Calculated properties

| Formula | Space group | Case | measured | Theory | Remark | Result |
|---|---|---|---|---|---|---|
| SrTa2O6 | P-31m | -1.2% biaxial strain in the (10-10) plane | - | GLLB-SC | - | hole effective mass (harmonic mean over directions) 1.448 m_e |
| C$_{18}$H$_8$N$_4$S$_2$ | C2/m | under 1 GPa | - | LDA | - | calculated electronic band gap 0.27 eV |
| W$_2$MoC | Cmcm | - | - | PET-OMat-S (machine-learned potential) | - | enthalpy of formation 0.14 eV/atom |
| Pb$_2$CGe | R3m | [0001] axis strained uniaxially by -0.75% | - | PBEsol | - | average DOS within approximately ±0.2 eV of the Fermi level 0.255 states/eV per atom; average Fermi velocity 5.595 10⁵ m/s; strain energy E$_s$ 0.268 meV atom⁻¹; uniaxial stress σ (positive in tension) -0.568 GPa |
| Sn$_6$CoMn$_5$ | Immm | - | - | BEEF-vdW | - | average DOS within approximately ±0.4 eV of the Fermi level 0.597 states/eV per atom; degree of spin polarisation around E$_F$ -37.66 %; maximum local spin moment 2.299 μ_B |
| FeMn$_2$As | F$\bar{4}$3m | biaxial ε$_∥$ = +2%, (110) plane | - | BEEF-vdW | doubtful | total magnetic moment per atom 0.75 μB per atom |
| NiRu$_2$ | C2/m | - | - | r2SCAN | - | average DOS within approximately ±0.2 eV of the Fermi level 1.268 states/eV per atom |
| Hf2N2Se | P63/mmc | -0.8% biaxial strain in the (0001) plane | - | MS0 | - | calculated electronic band gap 0.90 eV |
| Cs2GeCl2At2 | I4/mmm | - | - | PBEsol | - | calculated electronic band gap 1.46 eV |
| Sc4AgGa2In | R-3m | at 8 GPa | - | r2SCAN | - | a-axis length 4.703 Å; c 23.15 Å; calculated density 6.087 g/cm³; mean nearest-neighbor separation 2.831 Å; minimum first-shell coordination distance d$_{min}$ of Sc 2.812 Å; largest Sc–ligand distance in the first coordination shell 3.405 Å |
| α-WO$_3$ | P4/ncc | [001] axis strained uniaxially by +1.5% | unstrained WO3 (P21/c): smallest direct gap = 3.5 eV (direct optical gap, photoelectrochemical) | HSE06 | - | calculated E$_g$^dir 2.231 eV; median optical excitation energy 5.986 eV |
| fergusonite NbYO$_4$ | C2/c | - | - | PBEsol | doubtful | m$_e$* 1.33 m_e |
| In6MoO12 | R-3 | - | - | HSE06 | - | volume 12.2 Å³ per atom |
| PtNi$_5$TaTi | Pmm2 | - | - | r2SCAN | - | average DOS within approximately ±0.2 eV of the Fermi level 1.226 states/eV per atom; G$_{Hill}$ 77.14 GPa; E$_{VRH}$ 208.2 GPa; Poisson's ratio ν$_H$ in the Hill approximation 0.349; longitudinal wave speed c$_L$ in a polycrystal 5.271 km/s; polycrystalline shear wave velocity 2.535 km/s |
| RhSrBaH$_5$ | Imm2 | [100] axis strained uniaxially by -2.4% | - | vdW-DF-cx | - | m$_e$* 0.64 m_e |
| GaAlRe$_2$Si$_2$ | I$\bar{4}$m2 | - | - | HSE06 | - | energy per atom referenced to the P4mm atomic arrangement 3.508 meV atom⁻¹ |